When CaCdGe (P-62m, No. 189) (r2SCAN structure) is calculated with LAK + Boltzmann transport with a constant relaxation time (remark: the same calculation in r2SCAN missed its lab check on Hall coefficients for a constant mean free path; its Fermi surface is small, so slight doping could change this greatly; a component's sign depends on the scattering that is assumed), the ordinary low-field Hall coefficient R_H for B ∥ a at 295 K (negative for electrons) is 192 ×10⁻¹⁰ m³/C, the ordinary part of the weak-field Hall coefficient at 295 K for H//c (R_H < 0 if electron-like) is -385 ×10⁻¹⁰ m³/C and the direction-averaged ordinary low-field Hall coefficient R_H at 295 K (negative for electrons) is -0.459 ×10⁻¹⁰ m³/C.

We ran r2SCAN+SOC + Boltzmann transport with a constant mean free path on Nb5N6 (P63/mcm, No. 193) (r2SCAN structure) (remark: the same calculation in r2SCAN missed its lab check; a component's sign depends on the scattering that is assumed) and found that its ordinary low-field Hall coefficient R_H for B ∥ a at 295 K (negative for electrons) is -6.69 ×10⁻¹⁰ m³/C, its ordinary part of the weak-field Hall coefficient at 295 K for H//c (R_H < 0 if electron-like) is 1.66 ×10⁻¹⁰ m³/C and its direction-averaged ordinary low-field Hall coefficient R_H at 295 K (negative for electrons) is -3.90 ×10⁻¹⁰ m³/C.

We ran LAK + Boltzmann transport with a constant mean free path on YCo2Si2 (I4/mmm) (r2SCAN structure) (remark: the same calculation in r2SCAN missed its lab check; a component's sign depends on the scattering that is assumed) and found that its ordinary low-field Hall coefficient R_H for B ∥ a at 295 K (negative for electrons) is 3.84 ×10⁻¹⁰ m³/C, its ordinary part of the weak-field Hall coefficient at 295 K for H//c (R_H < 0 if electron-like) is -0.056 ×10⁻¹⁰ m³/C and its direction-averaged ordinary low-field Hall coefficient R_H at 295 K (negative for electrons) is 2.54 ×10⁻¹⁰ m³/C.

We ran r2SCAN + Boltzmann transport with a constant relaxation time on cubic Laves phase HfNi2 (r2SCAN structure) (remark: this method missed its lab check on Hall coefficients for a constant mean free path; the mean Hall coefficient's sign depends on the scattering that is assumed) and found that its normal Hall coefficient at 295 K (low field, negative for n-type conduction) is 5.00 ×10⁻¹⁰ m³/C.

We ran LAK + Boltzmann transport with a constant mean free path on ScCd7 (Cmcm, No. 63) (r2SCAN structure, axes a < c < b) (remark: the same calculation in r2SCAN missed its lab check; the mean Hall coefficient's sign depends on the scattering that is assumed) and found that its ordinary low-field Hall coefficient R_H for B ∥ a at 295 K (negative for electrons) is 0.589 ×10⁻¹⁰ m³/C, its 295 K ordinary Hall coeff. (low field, B along b, − for electrons, + for holes) is -0.267 ×10⁻¹⁰ m³/C, its ordinary part of the weak-field Hall coefficient at 295 K for H//c (R_H < 0 if electron-like) is 1.16 ×10⁻¹⁰ m³/C and its direction-averaged ordinary low-field Hall coefficient R_H at 295 K (negative for electrons) is 0.494 ×10⁻¹⁰ m³/C.

We ran r2SCAN+SOC + Boltzmann transport with a constant mean free path on L12 TiPd3 (Pm-3m) (r2SCAN structure) (remark: the same calculation in r2SCAN missed its lab check; the mean Hall coefficient's sign depends on the scattering that is assumed) and found that its normal Hall coefficient at 295 K (low field, negative for n-type conduction) is -10.4 ×10⁻¹⁰ m³/C.

When inverse perovskite La3InN (r2SCAN structure) is calculated with PBEsol + Boltzmann transport with a constant mean free path (remark: the same calculation in r2SCAN missed its lab check; without dispersion, so weakly bound layers or chains may lie too far apart), the normal Hall coefficient at 295 K (low field, negative for n-type conduction) is -0.134 ×10⁻¹⁰ m³/C.

When AlB2-type BaGa2 (P6/mmm) (r2SCAN structure) is calculated with PBEsol + Boltzmann transport with a constant mean free path (remark: the same calculation in r2SCAN missed its lab check; the mean Hall coefficient's sign depends on the scattering that is assumed; so anisotropic that a polycrystal's value can lie far from the mean), the ordinary low-field Hall coefficient R_H for B ∥ a at 295 K (negative for electrons) is -13.6 ×10⁻¹⁰ m³/C, the ordinary part of the weak-field Hall coefficient at 295 K for H//c (R_H < 0 if electron-like) is 8.93 ×10⁻¹⁰ m³/C and the direction-averaged ordinary low-field Hall coefficient R_H at 295 K (negative for electrons) is -6.10 ×10⁻¹⁰ m³/C.